Simulation summary

formula	space group	case	functional	result
tetragonal VIr	-	(110)-oriented surface, 5.8 Å film	DFT-PBE	D(E) averaged from about 0.2 eV below to about 0.2 eV above EF 1.239 states/eV per atom
In4Ni	Ccce, no. 68	(110)-oriented surface, 10.9 Å film	DFT-r2SCAN	D(E) averaged from about 0.2 eV below to about 0.2 eV above EF 0.511 states/eV per atom
In2B	Pnnm, no. 58	(001)-oriented surface, 9.5 Å film	LDA (VWN)	D(E) averaged from about 0.2 eV below to about 0.2 eV above EF 0.431 states/eV per atom
nickel monosilicide (NiSi)	Pmmn, no. 59	(010)-oriented surface, 4.9 Å film	DFT (LDA)	D(E) averaged from about 0.2 eV below to about 0.2 eV above EF 0.541 states/eV per atom
W3VTa2	Cmmm, no. 65	-	DFT-PBEsol	D(E) averaged from about 0.2 eV below to about 0.2 eV above EF 0.757 states/eV per atom
Al4WTi	Amm2, no. 38	(010)-oriented surface, 7.6 Å film	DFT-PBEsol	D(E) averaged from about 0.2 eV below to about 0.2 eV above EF 0.726 states/eV per atom
Co4Ir	C2/m, no. 12	-	DFT-PBE	D(E) averaged from about 0.2 eV below to about 0.2 eV above EF 1.407 states/eV per atom; spin polarization near EF -39.71 %; highest spin magnetic moment among all atomic sites 1.714 μ_B
W2Mo	Fmmm	(010) surface, 6.7 Å film	DFT-PBE	D(E) averaged from about 0.2 eV below to about 0.2 eV above EF 0.960 states/eV per atom
Fe2PBr	P4mm, no. 99	two-dimensional structure, 2 layers	DFT (LDA)	D(E) averaged from about 0.2 eV below to about 0.2 eV above EF 0.717 states/eV per atom; spin polarization near EF -20.91 %; highest spin magnetic moment among all atomic sites 2.291 μ_B
VSiC2	P3m1, no. 156	(11-20)-oriented surface, 6.3 Å film	DFT (LDA)	D(E) averaged from about 0.2 eV below to about 0.2 eV above EF 0.479 states/eV per atom
FeCl2	R-3m	sheet, 4 layers	LDA (VWN)	D(E) averaged from about 0.2 eV below to about 0.2 eV above EF 0.829 states/eV per atom; spin polarization near EF -100 %; highest spin magnetic moment among all atomic sites 3.491 μ_B
Ru	-	(111) film, about 11 Å thick, with Co for the outermost Ru	DFT-PBEsol	D(E) averaged from about 0.2 eV below to about 0.2 eV above EF 1.178 states/eV per atom; spin polarization near EF -16.17 %; highest spin magnetic moment among all atomic sites 1.688 μ_B